Calculated properties

HfWAlC (P-6m2) | PET-OMAD-S (machine-learned potential) | arithmetic mean of the Voigt and Reuss shear moduli: 106.4 GPa | Young's modulus (Voigt–Reuss–Hill average): 264.1 GPa | stiffness matrix element C11: 298.1 GPa | stiffness matrix element C12: 91.32 GPa | stiffness matrix element C13: 117.6 GPa | stiffness matrix element C33: 280.6 GPa
NbRu2Al (P4/mmm) | SevenNet-0 (machine-learned potential) | arithmetic mean of the Voigt and Reuss shear moduli: 50.27 GPa | Young's modulus (Voigt–Reuss–Hill average): 140.2 GPa | stiffness matrix element C11: 276.4 GPa | stiffness matrix element C12: 183.5 GPa | stiffness matrix element C13: 197.0 GPa | stiffness matrix element C33: 284.2 GPa
Na3OI (Pm-3m) | MACE-MPA-0 (machine-learned potential) | arithmetic mean of the Voigt and Reuss shear moduli: 26.43 GPa | Young's modulus (Voigt–Reuss–Hill average): 63.04 GPa | stiffness matrix element C11: 59.82 GPa | stiffness matrix element C12: 21.36 GPa | stiffness matrix element C44: 32.71 GPa | Poisson's ratio (Voigt–Reuss–Hill average): 0.193
MgZn3O4 (Pm-3m, No. 221) | GGA-PBEsol | arithmetic mean of the Voigt and Reuss shear moduli: 82.46 GPa | Young's modulus (Voigt–Reuss–Hill average): 214.7 GPa | largest normal-mode wavenumber at the simulation cell's Brillouin-zone center: 474.6 cm^-1 | mixing energy relative to MgO and ZnO in the Fm-3m structure: -6.230 meV atom⁻¹ | Poisson's ratio (Voigt–Reuss–Hill average): 0.302 | polycrystalline longitudinal elastic wave velocity vl: 6.895 km s⁻¹
Cd2HgSSe2 (I-4m2, No. 119) | GGA-PBEsol | arithmetic mean of the Voigt and Reuss shear moduli: 15.34 GPa | Young's modulus (Voigt–Reuss–Hill average): 42.10 GPa | stiffness matrix element C11: 81.16 GPa | stiffness matrix element C12: 35.34 GPa | stiffness matrix element C13: 49.12 GPa | stiffness matrix element C33: 65.51 GPa
In2GaAlSb4 (P-42m, No. 111) | PET-OMAD-S (machine-learned potential) | arithmetic mean of the Voigt and Reuss shear moduli: 23.22 GPa | Young's modulus (Voigt–Reuss–Hill average): 59.20 GPa | stiffness matrix element C11: 63.74 GPa | stiffness matrix element C12: 33.03 GPa | stiffness matrix element C13: 33.98 GPa | stiffness matrix element C33: 65.21 GPa
tetragonal ZrH2 | r²SCAN (remark: doubtful) | arithmetic mean of the Voigt and Reuss shear moduli: 26.02 GPa | Poisson's ratio (Voigt–Reuss–Hill average): 0.411 | polycrystalline longitudinal elastic wave velocity vl: 5.540 km s⁻¹ | polycrystalline transverse sound velocity: 2.148 km s⁻¹ | θD from elastic constants: 346.7 K
Si2GeSn (P-4m2, No. 115), +1% biaxial strain parallel to (001) | GGA-PBEsol | arithmetic mean of the Voigt and Reuss shear moduli: 44.69 GPa | Young's modulus (Voigt–Reuss–Hill average): 109.3 GPa | stiffness matrix element C11: 128.8 GPa | stiffness matrix element C12: 22.39 GPa | stiffness matrix element C13: 45.18 GPa | stiffness matrix element C33: 107.8 GPa
InAlP2 (P-4m2, No. 115), -0.8% strain applied along the [110] axis | GGA-PBEsol | arithmetic mean of the Voigt and Reuss shear moduli: 38.12 GPa | Young's modulus (Voigt–Reuss–Hill average): 98.19 GPa | energy difference ΔE with respect to the unstrained lattice: 0.315 meV atom⁻¹ | uniaxial stress (tension positive): -0.544 GPa | Poisson's ratio (Voigt–Reuss–Hill average): 0.288
scheelite-type BaMoO4 (I41/a), at 3 GPa | GGA-PBEsol | arithmetic mean of the Voigt and Reuss shear moduli: 26.75 GPa | Young's modulus (Voigt–Reuss–Hill average): 71.97 GPa | stiffness matrix element C11: 114.2 GPa | stiffness matrix element C12: 76.37 GPa | stiffness matrix element C13: 57.61 GPa
AgAl3 (Cmmm, No. 65) | PET-OMAD-S (machine-learned potential) | arithmetic mean of the Voigt and Reuss shear moduli: 30.25 GPa | Young's modulus (Voigt–Reuss–Hill average): 81.49 GPa | Poisson's ratio (Voigt–Reuss–Hill average): 0.347 | polycrystalline longitudinal elastic wave velocity vl: 5.181 km s⁻¹ | polycrystalline transverse sound velocity: 2.507 km s⁻¹ | θD from elastic constants: 330.9 K
TiAg2Al (P4mm, No. 99) | EAM (force field) | arithmetic mean of the Voigt and Reuss shear moduli: 25.57 GPa | Young's modulus (Voigt–Reuss–Hill average): 69.88 GPa | stiffness matrix element C11: 141.4 GPa | stiffness matrix element C12: 53.93 GPa | stiffness matrix element C13: 75.23 GPa | stiffness matrix element C33: 97.49 GPa